Compound & Space group & Functional & Average volume per atom [Å³ per atom] \\
\hline
ordered Mo$_{3}$As$_{0.75}$P$_{0.25}$ & #202 & PBEsol & 14.6 \\